Calculated properties

Task: estimate the r²SCAN result for triclinic intermetallic Rh2IrPt6 (No. 2).
Answer: average atomic basin volume of rhodium from Bader analysis 13.4 Å³, average atomic basin volume of iridium from Bader analysis 14.9 Å³ and average atomic basin volume of platinum from Bader analysis 15.4 Å³

Q: What does r2SCAN+rVV10 give for Ba2PdZrSe5 (Cmc21)?
A: The average atomic basin volume of barium from Bader analysis is 25.8 Å³, the average atomic basin volume of palladium from Bader analysis is 20.5 Å³, the average atomic basin volume of zirconium from Bader analysis is 13.8 Å³ and the average atomic basin volume of selenium from Bader analysis is 31.4 Å³.

Task: estimate the r²SCAN result for hexagonal Ba2Eu3Si7 (barium europium silicide) (No. 189).
Answer: average atomic basin volume of barium from Bader analysis 28.5 Å³, average atomic basin volume of europium from Bader analysis 21.7 Å³ and average atomic basin volume of silicon from Bader analysis 26.1 Å³

Q: What does r²SCAN give for orthorhombic intermetallic LaMgInSn (No. 47)?
A: The average atomic basin volume of lanthanum from Bader analysis is 24.6 Å³, the average atomic basin volume of magnesium from Bader analysis is 11.0 Å³, the average atomic basin volume of indium from Bader analysis is 34.2 Å³ and the average atomic basin volume of tin from Bader analysis is 37.7 Å³.

Task: estimate the r2SCAN+rVV10 result for Na2LaYTe4 (P2/m).
Answer: average atomic basin volume of sodium from Bader analysis 10.2 Å³, average atomic basin volume of lanthanum from Bader analysis 23.2 Å³, average atomic basin volume of yttrium from Bader analysis 16.7 Å³ and average atomic basin volume of tellurium from Bader analysis 50.2 Å³

Task: estimate the r²SCAN result for Mg2Sn5 (Pmmn).
Answer: average atomic basin volume of magnesium from Bader analysis 8.0 Å³ and average atomic basin volume of tin from Bader analysis 32.7 Å³

Q: What does r²SCAN give for orthorhombic intermetallic SrNiZn2Ga (No. 44)?
A: The average atomic basin volume of strontium from Bader analysis is 18.7 Å³, the average atomic basin volume of nickel from Bader analysis is 18.0 Å³, the average atomic basin volume of zinc from Bader analysis is 18.6 Å³ and the average atomic basin volume of gallium from Bader analysis is 20.9 Å³.

Task: estimate the r2SCAN+rVV10 result for triclinic C11H8Cl2N2OS (No. 2).
Answer: average atomic basin volume of carbon from Bader analysis 9.3 Å³, average atomic basin volume of hydrogen from Bader analysis 5.8 Å³, average atomic basin volume of oxygen from Bader analysis 16.9 Å³, average atomic basin volume of nitrogen from Bader analysis 14.7 Å³, average atomic basin volume of sulfur from Bader analysis 22.6 Å³ and average atomic basin volume of chlorine from Bader analysis 29.5 Å³

Q: What does r²SCAN give for rhombohedral intermetallic BaMg4In2 (No. 166)?
A: The average atomic basin volume of barium from Bader analysis is 32.0 Å³, the average atomic basin volume of magnesium from Bader analysis is 11.1 Å³ and the average atomic basin volume of indium from Bader analysis is 60.4 Å³.

Task: estimate the r²SCAN result for orthorhombic Zr3S (zirconium sulfide) (No. 63).
Answer: average atomic basin volume of zirconium from Bader analysis 19.3 Å³ and average atomic basin volume of sulfur from Bader analysis 20.4 Å³

Task: estimate the r²SCAN result for rhombohedral CaYIn4O8 (calcium yttrium indium oxide) (No. 160).
Answer: average atomic basin volume of calcium from Bader analysis 13.7 Å³, average atomic basin volume of yttrium from Bader analysis 12.3 Å³, average atomic basin volume of indium from Bader analysis 14.1 Å³ and average atomic basin volume of oxygen from Bader analysis 15.3 Å³

Q: What does r²SCAN give for orthorhombic intermetallic CoNiPd14 (No. 38)?
A: The average atomic basin volume of cobalt from Bader analysis is 11.2 Å³, the average atomic basin volume of nickel from Bader analysis is 11.3 Å³ and the average atomic basin volume of palladium from Bader analysis is 15.1 Å³.

Task: estimate the r²SCAN result for hexagonal Ag2Nb2P6O21 (No. 176).
Answer: average atomic basin volume of silver from Bader analysis 19.4 Å³, average atomic basin volume of niobium from Bader analysis 8.9 Å³, average atomic basin volume of phosphorus from Bader analysis 2.9 Å³ and average atomic basin volume of oxygen from Bader analysis 16.5 Å³

Q: What does r2SCAN+rVV10 give for monoclinic Cu3MoCl9 (copper molybdenum chloride) (No. 9)?
A: The average atomic basin volume of copper from Bader analysis is 14.4 Å³, the average atomic basin volume of molybdenum from Bader analysis is 12.0 Å³ and the average atomic basin volume of chlorine from Bader analysis is 28.3 Å³.

Task: estimate the r²SCAN result for orthorhombic Ba4B11O20F (No. 36).
Answer: average atomic basin volume of barium from Bader analysis 25.9 Å³, average atomic basin volume of boron from Bader analysis 1.4 Å³, average atomic basin volume of oxygen from Bader analysis 15.0 Å³ and average atomic basin volume of fluorine from Bader analysis 16.8 Å³

Q: What does r²SCAN give for tetragonal intermetallic FeCoSn4 (No. 97)?
A: The average atomic basin volume of iron from Bader analysis is 13.6 Å³, the average atomic basin volume of cobalt from Bader analysis is 14.2 Å³ and the average atomic basin volume of tin from Bader analysis is 21.6 Å³.